Task: estimate the r²SCAN+rVV10 shifted to the HSE06 gap result for monoclinic BaZrBr6 [C2/m].
Answer: nb(589 nm) 2.04, refractive index at 589 nm normal to the ab plane 2.06 and real part of the refractive index for E ∥ a at 589 nm 2.09